First-principles data

Crystal	Symmetry	Method	Formation enthalpy [eV/atom]
NaSbP₂S₆	P2₁	r2SCAN+rVV10	-0.53
RuOsB2	P-6m2	DFT-r2SCAN	-0.31